DFT results

Crystal; Symmetry; Case; Theory; Remark; Energy measured from that of the Cm ordering with an unlike-pair fraction of 71% [meV per atom]
AgHgInTe3; Cm; Cm order with 57% unlike pairs; B1WC; doubtful: it includes the strain energy of another functional's geometry; 8.612